DFT results

Mo2CoB2 (P4/mbm) (double counting: fixed, bands: r2scan, kelvin: 600) was studied in r2SCAN+DMFT at 600 K with a fixed double counting, where its magnetic ions' share of the states at the poorer edge of the gap by DMFT, taken as 0 if there is no gap or a wide band sets it equals 0.00 %.